Simulation summary

gaseous AlC4Cl2H10N in the saturated vapor over solid Al2(NHtBu)2Cl4, molecular crystal, sp. gr. P21/c, Z(primitive) = 2, assumed isotypic with the Ga analogue / r2SCAN+rVV10//rev-vdW-DF2 (remark: the same calculation in rev-vdW-DF2 missed its lab check on differences between like compounds; melting and decomposition are ignored; a very soft mode may overstate the entropy and pressure) / molar fraction at a saturation vapour pressure of 1 Torr: 1.3e-11
gaseous Hf2(C6H15NSi)2(NMe2)4 in the saturated vapor over solid Hf2(C6H15NSi)2(NMe2)4 (C6H15NSi has SMILES CC(C)(C)[Si](C)(C)[N-2]), P21/c phase, molecular solid, 2 formula units in each primitive cell / PBE0-D4//rev-vdW-DF2 (remark: the same calculation in rev-vdW-DF2 missed its lab check on differences between like compounds; melting and decomposition are ignored; this method overstates metal-organics' vapor pressures, on average over tenfold) / molar fraction at a saturation vapour pressure of 1 Torr: 1